Simulation summary

Within r2SCAN+rVV10, Ba6HfO8 (space group Fm-3m) is found to have a mean atomic volume of 20.5 A^3/atom.

Within hybrid DFT (HSE06), CsRb3K2As2 (space group P3m1, no. 156) is found to have a formation energy per atom of -0.33 eV atom⁻¹.